First-principles data

Task: estimate the PBE0-D3(BJ)//ωB97X-D3(BJ) result for the gas-phase DI channel e⁻ + YF2 → 2e⁻ + YF⁺ + F (remark: not checked against measurements).
Answer: 0 K thermochemical limit for the reaction 12.84 eV

Q: What does PBE0-D3(BJ)//ωB97X-D3(BJ) give for ion-pair production in the gas phase (e + ZrCl4(C2H4) → C2H4⁺ + ZrCl4⁻ + e) (remark: not checked against measurements)?
A: The 0 K thermochemical limit for the reaction is 8.85 eV.

Q: What does ωB97M-V//ωB97X-D3(BJ) give for the gas-phase dissociative ionization e⁻ + CuFCl → CuF⁺ + Cl + 2 e⁻ (remark: not checked against measurements)?
A: The 0 K thermochemical limit for the reaction is 13.25 eV.

Q: What does PBE0-D3(BJ)//ωB97X-D3(BJ) give for the gas-phase dissociative ionization e⁻ + RuCpCl(CO)2 → RuCpCl(CO)⁺ + CO + 2 e⁻ (remark: not checked against measurements)?
A: The 0 K thermochemical limit for the reaction is 9.53 eV.